First-principles data

compound & symmetry & system & method & remark & result \\
\hline
ZrGa2Al3 & C2/c & (001) surface, 7.8 Å film & HSE12s & - & calculated electronic band gap 0.0 eV \\
tetragonal ordered CuS0.5Te0.5 (110) & #122 & 5.8 Å film & DFT (PBEsol) & - & density of electronic states g(E) within roughly 0.2 eV on either side of the Fermi level 0.664 states/eV per atom \\
trigonal palladium cobalt nickel germanide (PdCo2NiGe2) & #156 & (11-20) surface plane, 6.0 Å film & optB86b-vdW & doubtful: it includes the strain energy of another functional's geometry & surface energy per unit area 1.7 J m-2 \\
Si4AsN3O2 & P1 & - & r2SCAN meta-GGA & - & atomic volume 13 Å³ per atom \\
monoclinic Mo2NbSe4Te4Ti & #6 & - & optB88-vdW & doubtful: it includes the strain energy of another functional's geometry & formation energy per atom -0.6 eV atom⁻¹ \\
monoclinic yttrium iodide (Y2I3) & #12 & substitutional Ti impurity at the Y site (9-fold site), 1 in 12 & rVV10 & - & calculated largest eigenvalue gap in the neighborhood of the Fermi level 0.511 eV; calculated gap between the highest occupied and lowest unoccupied levels 0.511 eV \\
ScV2 & I4/mmm & (110) surface, 9.0 Å film & r2SCAN meta-GGA & - & ⟨dNN⟩ 2.507 Å; separation of the film's two opposite outermost atomic planes 7.188 Å; shortest interatomic contact 2.316 Å \\
scheelite LuNbO4 (001) & - & 10.7 Å film & rev-vdW-DF2 & - & IP 7.5 eV \\
monoclinic Ir-Ni compound Ir8Ni3 & #12 & - & r2SCAN meta-GGA & - & atomic volume 13 Å³ per atom \\
monoclinic silver arsenide (AgAs2) & #14 & - & r2SCAN meta-GGA & - & lattice constant a 6.417 Å; cell length b 5.492 Å; unit cell dimension c 8.442 Å \\
monoclinic Mo-Ru compound MoRu (100) & #5 & 14.0 Å film & r2SCAN meta-GGA & - & density of electronic states g(E) within roughly 0.2 eV on either side of the Fermi level 1.003 states/eV per atom \\
hexagonal cesium arsenide (Cs3As) & #185 & substitutional Sn impurity at the As site, 1 in 6 & r2SCAN meta-GGA & - & lattice constant a 11.01 Å; unit cell dimension c 11.41 Å; avg. dopant–NN distance (11 neighbors) 4.068 Å; per-atom volume change ΔV/V0 4.439 % \\
fluorite CaF2 & - & substitutional Nb impurity at the Ca site, 1 in 8 & HSE06 hybrid DFT & - & substitution energy E_sub 6.9 eV \\
monoclinic magnesium cadmium mercury telluride (Mg2CdHg4Te7) & #8 & neutral native Te interstitial, 42-atom cell & HSE06 hybrid DFT & - & calculated largest eigenvalue gap in the neighborhood of the Fermi level 0.744 eV; calculated gap between the highest occupied and lowest unoccupied levels 0.744 eV \\
monoclinic S2Sb5Se5 (100) & #12 & 19.7 Å film & HSEsol & - & calculated electronic band gap 0.0 eV \\
hexagonal zirconium molybdenum oxide (Zr9Mo4O3) & #194 & - & DFT (PBEsol) & - & formation energy per atom -1.1 eV atom⁻¹ \\